Computed values

* low-density a-InGaZnO$_4$ (ρ = 5.53 g/cm³), O atom (bonded to 3 In at 2.04 to 2.11 Å), pristine, quenched model 2: r2SCAN with semicore states (remark: such values missed their lab check; a learned potential made the glass) quadrupole coupling C_Q of ¹⁷O 5.08 MHz
* amorphous In-Ga-Zn oxide (In:Ga:Zn = 10:1:1), O atom (bonded to 4 In; 3.46 Å from the defect) at interstitial H (charge +1; as a hydroxyl; nearest metals Zn at 2.2 Å, In at 2.6 Å, In at 2.7 Å, In at 2.8 Å and In at 2.9 Å): HSE06 on r2SCAN geometries (remark: such values missed their lab check; a learned potential made the glass) quadrupole coupling C_Q of ¹⁷O 2.66 MHz
* amorphous oxide with a metal composition of In:Ga:Zn = 5:1:6, O atom (bonded to 1 In and 3 Zn; 3.37 Å from the defect) at interstitial H (charge -1; as a hydroxyl; nearest metals In at 2.6 Å, In at 2.7 Å, In at 2.7 Å, Zn at 2.8 Å and Ga at 2.9 Å): HSE06 on r2SCAN geometries (remark: such values missed their lab check; a learned potential made the glass; metals trap two of the electrons, and in HSE06 such forms are almost never as stable as charge +1; includes a lasting rearrangement of the glass) quadrupole coupling C_Q of ¹⁷O -1.58 MHz
* gallium zinc oxide (amorphous, 2 Ga per 1 Zn), O atom (bonded to 3 Ga at 1.85 to 2.07 Å), pristine, quenched model 2: DFT (r2SCAN) (remark: such values missed their lab check; a learned potential made the glass) quadrupole coupling C_Q of ¹⁷O 3.89 MHz, field-gradient asymmetry η 0.51
* indium gallium oxide (amorphous, 3 In per 1 Ga), O atom (bonded to 4 In; 3.61 Å from the defect) at interstitial H (charge -1; as H on metal; nearest metals In at 1.8 Å, In at 2.0 Å, Ga at 3.3 Å, Ga at 3.4 Å and Ga at 3.5 Å): LAK on r2SCAN geometries (remark: such values missed their lab check; a learned potential made the glass; usually not the lowest form at this charge; includes a lasting rearrangement of the glass) quadrupole coupling C_Q of ¹⁷O 1.83 MHz
* indium zinc oxide (amorphous, 1 In per 3 Zn), O atom (bonded to 1 In and 3 Zn; 2.85 Å from the defect) at interstitial H (charge +1; as a hydroxyl; nearest metals Zn at 2.3 Å, In at 2.7 Å, Zn at 2.7 Å, Zn at 2.8 Å and In at 2.8 Å): LAK on r2SCAN geometries (remark: such values missed their lab check; a learned potential made the glass) quadrupole coupling C_Q of ¹⁷O -3.33 MHz
* gallium zinc oxide (amorphous, 1 Ga per 2 Zn), O atom (bonded to 4 Zn; 3.75 Å from the defect) at interstitial H (charge +1; as a hydroxyl; nearest metals Zn at 2.3 Å, Zn at 2.4 Å, Ga at 2.5 Å, Zn at 2.5 Å and Zn at 2.6 Å): LAK on r2SCAN geometries (remark: such values missed their lab check; a learned potential made the glass) quadrupole coupling C_Q of ¹⁷O 4.26 MHz
* amorphous oxide with a metal composition of In:Ga:Zn = 4:1:1, O atom (neighbours Ga at 1.96 Å (which has 4 O), In at 2.11 Å (5 O), In at 2.16 Å (5 O), In at 2.65 Å (6 O); 1.96 Å from the defect) at an O vacancy (charge +2; the missing O was bonded to 3 In and 1 Ga; nearest metals In at 2.2 Å, In at 2.3 Å, In at 2.4 Å, Ga at 2.4 Å and In at 3.1 Å): LAK on r2SCAN geometries (remark: such values missed their lab check; a learned potential made the glass) quadrupole coupling C_Q of ¹⁷O 3.22 MHz, field-gradient asymmetry η 0.61
* amorphous Ga2O3, O atom (bonded to 3 Ga; 2.91 Å from the defect) at an O vacancy (charge +2; the missing O was bonded to 3 Ga; nearest metals Ga at 1.8 Å, Ga at 2.2 Å, Ga at 2.4 Å, Ga at 2.4 Å and Ga at 3.2 Å): HSE06 on r2SCAN geometries (remark: such values missed their lab check; a learned potential made the glass; includes a lasting rearrangement of the glass) quadrupole coupling C_Q of ¹⁷O 5.62 MHz
* amorphous oxide with a metal composition of In:Ga:Zn = 1:1:2, O atom (bonded to 1 In, 1 Ga and 2 Zn at 1.86 to 2.31 Å), pristine, quenched model 5: HSE06 on r2SCAN geometries (remark: such values missed their lab check; a learned potential made the glass) quadrupole coupling C_Q of ¹⁷O 3.43 MHz
* amorphous oxide with a metal composition of In:Ga:Zn = 1:1:4, O atom (bonded to 1 Ga and 3 Zn at 1.91 to 2.00 Å), pristine, quenched model 1: r2SCAN with semicore states (remark: such values missed their lab check; a learned potential made the glass) quadrupole coupling C_Q of ¹⁷O 2.05 MHz
* amorphous oxide with a metal composition of In:Ga:Zn = 3:1:2, O atom (bonded to 1 In and 3 Zn; 3.30 Å from the defect) at an O vacancy holding one H (charge -1; as H on metal; the missing O was bonded to 3 In; nearest metals In at 1.5 Å, In at 2.2 Å, Ga at 2.5 Å, In at 2.7 Å and In at 3.5 Å): HSE06 on r2SCAN geometries (remark: such values missed their lab check; a learned potential made the glass; it may ionize in a larger cell; metals trap two of the electrons, and in HSE06 such forms are almost never as stable as charge +1; includes a lasting rearrangement of the glass) quadrupole coupling C_Q of ¹⁷O 2.27 MHz